Calculated properties

| formula | symmetry | functional | remark | result |
|---|---|---|---|---|
| Ba2BiVN4 | P4mm, tetragonal | PBEsol | - | density of states within about 0.2 eV of the Fermi energy 0.154 states/eV per atom |
| AsS2 | R-3m | OFR2 | - | density of states within about 0.2 eV of the Fermi energy 0.549 states/eV per atom |
| VC | P-6m2 | LDA | - | density of states within about 0.2 eV of the Fermi energy 1.189 states/eV per atom; Fermi velocity averaged over the Fermi surface 2.361 10⁵ m/s; largest single-site spin moment (m_max) 0.000 μ_B |
| ordered W1.5Mo0.5Si | Fmm2, orthorhombic | BEEF-vdW | - | density of states within about 0.2 eV of the Fermi energy 0.646 states/eV per atom |
| ScPt2Hg | P4/mmm, tetragonal | PBEsol | - | density of states within about 0.2 eV of the Fermi energy 0.494 states/eV per atom; Fermi velocity averaged over the Fermi surface 4.935 10⁵ m/s; Poisson's ratio from the Hill-averaged bulk and shear moduli 0.373; polycrystalline P-wave velocity 3.893 km/s; v_t (polycrystal) 1.754 km/s; θ_D from the mean sound velocity 229.2 K |
| YPb3 | Pm-3m, cubic | PBEsol | doubtful | density of states within about 0.2 eV of the Fermi energy 0.541 states/eV per atom; Fermi velocity averaged over the Fermi surface 6.070 10⁵ m/s |
| IrPtNi3Al5 | P4mm, tetragonal | PBEsol | - | density of states within about 0.2 eV of the Fermi energy 0.339 states/eV per atom |
| PbCd2SeTe2 | I4/mmm, tetragonal | PBEsol | - | density of states within about 0.2 eV of the Fermi energy 0.320 states/eV per atom; modulus of rigidity (Hill average) 24.97 GPa; Hill-averaged Young's modulus 65.00 GPa; second-order elastic constant C11 85.93 GPa; second-order elastic constant C12 49.95 GPa; second-order elastic constant C13 28.43 GPa |